crystal & space group & case & theory & remark & result & lab value \\
\hline
tetragonal W4VNb5(101) surface & #123 & slab thickness = 12.5 Å & r²SCAN & - & average nearest-neighbor distance 2.697 angstrom; slab thickness d between the centres of the outermost atoms 11.63 angstrom; shortest interatomic distance 2.589 angstrom & - \\
alpha-LiAlO2 & R-3m & - & r²SCAN & - & calculated band gap 7.4 eV & - \\
Rh3Cu & I4/mmm & (100) surface, 9.3 Å film & EV93 & - & vacuum work function 4.4 eV & - \\
rhombohedral ordered Ga0.4Al0.6P0.2As0.8 & #160 & neutral arsenic vacancy (VAs) (site 4 of 4), 70-atom simulation cell & PBEsol & - & cell spin magnetic moment 1 Bohr magnetons; highest spin moment of any atom 0.163 Bohr magnetons & - \\
orthorhombic BiAl2SbO8 & #65 & - & PBE0-1/3 & doubtful & calculated largest eigenvalue gap in the neighborhood of the Fermi level 3.667 eV & - \\
Mg2Si & Fm-3m & - & HSE06 & - & calculated largest eigenvalue gap in the neighborhood of the Fermi level 0.563 eV; calculated occupied-unoccupied gap 0.563 eV & band gap 0.8 eV (approximate value) \\
tetragonal TlNa2PO4 & #121 & nitrogen on the oxygen site (NO), site fraction 1/16 & HSE06 & doubtful: it includes the strain energy of another functional's geometry & substitution energy 5.1 eV & - \\
L12 FeNi3 & #221 & iridium on the nickel site (IrNi), site fraction 1/24 & PBEsol & - & electronic DOS in a window of about ±0.4 eV centered on the Fermi energy 0.912 states/eV per atom; degree of spin polarisation around E_F -50.11 %; highest spin moment of any atom 2.864 Bohr magnetons & - \\